DFT results

PBE gives NaGeSiN3 (#8) an average distance from Na to its 4 nearest neighbors of 2.465 Å.